Calculated properties

clean Ru(0001) surface, RuO4 adsorbed on a full inhibitor layer of thiophene (bound by thiophene → C4H4S*; 2.5 per nm²), 1.57 nm² supercell by r²SCAN+rVV10 => nearest-neighbour distance from the molecule's O to surface Ru 1.99 Å, z-position of the precursor Ru relative to the top heavy atom of the undisturbed layer 0.8 Å, Q_Bader(adsorbate) -1.18 e